Task: estimate the DFT-PBEsol result for a neutral Ni vacancy defect (site 2 of 5) in LaScNi₁₀ in Pmmm, no. 47 (relative to the pure elements, supercell of 24 atoms).
Answer: energy of formation 1.7 eV

Q: What does DFT-PBEsol give for a neutral Se vacancy defect (next to 1 Sn and 2 Ta) in a sheet of TaSn₂Se₆ (relative to the pure elements, supercell of 27 atoms)?
A: The energy of formation is 1.3 eV.

Q: What does DFT-HSE06 give for a neutral C vacancy defect (site 4 of 4) in GeSi₃C₃Sn in C2, no. 5 (relative to the pure elements, supercell of 32 atoms)?
A: The energy of formation is 2.5 eV.

Q: What does HSE06+D3(BJ) give for a neutral Se vacancy defect (next to 2 Hf and 1 Zr) in ordered Hf₀.₅Zr₀.₅Se₁.₅Te₀.₅ in C2/m, no. 12 (relative to the pure elements, supercell of 36 atoms) (remark: doubtful: it includes the strain energy of another functional's geometry)?
A: The energy of formation is 3.9 eV.

Task: estimate the DFT-r2SCAN result for neutral H in an interstitial position in BaCuGa₃ in I4mm, no. 107 (relative to the pure elements, supercell of 25 atoms).
Answer: energy of formation -0.2 eV

Q: What does DFT-HSE06 give for neutral Zn on the Ni site (site 1 of 2) in Ni₄ZnO₅ in C2/m, no. 12 (relative to the pure elements, supercell of 30 atoms) (remark: not the ground state; doubtful: it includes the strain energy of another functional's geometry)?
A: The energy of formation is 0.1 eV.

Task: estimate the BEEF-vdW result for neutral K on the Ag site in KAg₂FeV₂O₈ in P-3, no. 147 (relative to the pure elements, supercell of 42 atoms) (remark: not the ground state; doubtful: it includes the strain energy of another functional's geometry).
Answer: energy of formation -2.4 eV

Q: What does optB88-vdW give for a neutral Mo vacancy (next to 4 Ta and 4 W) in Ta3W2Mo4 in P-3m1 (36-atom cell, from the pure elements) (remark: doubtful: it includes the strain energy of another functional's geometry)?
A: The energy of formation is 3.5 eV.

Task: estimate the DFT-HSE06 result for a neutral O vacancy defect (next to 2 Ti) in Sr₃TaTi₂O₉ in P-3m1, no. 164 (relative to the pure elements, supercell of 30 atoms) (remark: doubtful: it includes the strain energy of another functional's geometry).
Answer: energy of formation 6.4 eV

Task: estimate the vdW-DF2 result for a neutral Ni vacancy defect in ScNi₂P₂ in I4/mmm, no. 139 (relative to the pure elements, supercell of 25 atoms) (remark: doubtful: it includes the strain energy of another functional's geometry).
Answer: energy of formation -0.4 eV

Q: What does DFT-PBEsol give for a neutral Sr vacancy defect in SrInGeH in P3m1, no. 156 (relative to the pure elements, supercell of 36 atoms) (remark: doubtful)?
A: The energy of formation is 3.7 eV.

Q: What does DFT-r2SCAN give for a neutral native Ge interstitial in ordered Mg₂Si₀.₂₅Ge₀.₇₅ in Pm-3m, no. 221 (relative to the pure elements, supercell of 24 atoms)?
A: The energy of formation is 2.3 eV.

Q: What does PET-OMat-S (machine-learned potential) give for neutral In on the Al site in ordered In₀.₅Al₀.₅As₀.₅Sb₀.₅ in P3m1, no. 156 (relative to the pure elements, supercell of 36 atoms)?
A: The energy of formation is 0.3 eV.

Q: What does PET-MAD-S 1.6 (machine-learned potential) give for a neutral Bi-on-Ag antisite in AgZnBi in C2/m (24-atom cell, from the pure elements)?
A: The energy of formation is 1.0 eV.

Task: estimate the DFT-r2SCAN result for a neutral Ag vacancy (10-fold site) in Ca5Ag3 in Fmmm (32-atom cell, Ag-rich).
Answer: energy of formation 1.1 eV

Q: What does DFT-r2SCAN give for a neutral Te vacancy defect (site 2 of 2) in ordered PbS₀.₃₇₅Se₀.₁₂₅Te₀.₅ in R-3m, no. 166 (relative to the pure elements, supercell of 32 atoms)?
A: The energy of formation is 2.5 eV.